DFT results

At the EAM (force field) level, the (111) face of auricupride (Cu3Au) (8.6 Å film) shows a surface energy of 1.31 J m⁻².
According to PBEsol, SnPdTh(110) (space group #216) (9.5 Å film) has a surface energy of 1.47 J m⁻².